Computed values

compound  symmetry  theory  remark  result
orthorhombic KNaCuAs  Pmma, orthorhombic  PBEsol  -  volume 24 Å³ per atom
cubic NbRh$_2$Zn  Fm-3m, cubic  r²SCAN  -  density 10.31 g/cm³; energy above competing phases 54 meV/atom; cohesive energy 5.22 eV/atom; states at Fermi level 0.72 per eV per atom
Cs2PdPb4  I4/mcm  r²SCAN+rVV10  -  magnetic moment 0.1 μB per atom
orthorhombic Na$_4$ICl$_3$  Cmcm, orthorhombic  PBE  -  shear modulus 5 GPa; Young's modulus 13 GPa
tetragonal sodium lanthanum oxide (NaLaO$_2$)  I4$_1$/amd, tetragonal  G0W0@r²SCAN  -  computed excess of the least direct gap over the band gap by G0W0, before the exciton 0.00 eV
cubic Tl$_2$PdCl$_6$  Fm-3m, cubic  r²SCAN  -  electronic permittivity by r2SCAN 4.76
monoclinic LiY$_5$Mo$_2$O$_{12}$  Cm, monoclinic  r²SCAN+U  -  spin polarisation of a current along its best direction 0.0 %; largest altermagnetic splitting 0.00 eV; mean altermagnetic splitting 0.000 eV
tetragonal Eu$_2$Pd$_5$Cu  P4/mmm, tetragonal  r²SCAN  -  magnetic moment 0.0 μB per atom
LaSbTeO6  P6322  HSE06  -  computed band gap 3.5 eV
güggenite (Cu$_2$MgO$_3$)  -  PBEsol+DMFT at 600 K, paramagnetic  -  largest instantaneous local moment along one axis by DMFT 0.94 μB; lasting local moment by DMFT 0.9 μB
K3YF6  P21/c  PBE  -  density 2.73 g/cm³; energy above competing phases -5 meV/atom; cohesive energy 4.71 eV/atom
tetragonal K$_2$NiPdF$_6$  P4/nbm, tetragonal  r²SCAN+U  -  volume 14 Å³ per atom
TlSrI3  Cmcm  r²SCAN+rVV10  -  formation energy -1.5 eV per atom
CuFeCrO4  Imma  r²SCAN+U  -  volume 10 Å³ per atom
rhombohedral Mn$_2$Pt$_3$(CN)$_6$  R-3, rhombohedral  PBEsol  -  volume 13 Å³ per atom
Tl2SnTe2  R-3m  r²SCAN+rVV10  -  bulk modulus 29 GPa
monoclinic W$_4$Co$_4$B$_3$  Pm, monoclinic  PBE  -  computed band gap 0.0 eV
hexagonal CsFe$_2$O$_3$Cl  P6$_3$22, hexagonal  PBE  -  magnetic moment 0.0 μB per atom
rhombohedral In$_2$Se$_2$S  R-3m, rhombohedral  DD-RSH-CAM with spin-orbit coupling  -  computed excess of the least direct gap over the band gap by DD-RSH-CAM 0.46 eV
monoclinic USc$_2$P  P2$_1$/c, monoclinic  r²SCAN  -  density 6.81 g/cm³; energy above competing phases 253 meV/atom; cohesive energy 4.86 eV/atom; states at Fermi level 0.85 per eV per atom
tetragonal lanthanum oxytelluride (La$_2$O$_2$Te)  I4/mmm, tetragonal  r²SCAN  -  magnetic moment 0.0 μB per atom
orthorhombic LiNi$_2$FeO$_4$  Imma, orthorhombic  r²SCAN+U  the magnetic order is undecided  largest atomic moment 3.93 μB; magnetisation 0.81 T; lead of parallel spins over the best other order -98 meV per magnetic atom
tetragonal Ba$_2$HfS$_4$  I4/mmm, tetragonal  r²SCAN+rVV10  -  mass that the first step gives off as S 5.5 %
orthorhombic VMnNi$_6$  Cmmm, orthorhombic  r²SCAN+rVV10  -  formation energy -0.2 eV per atom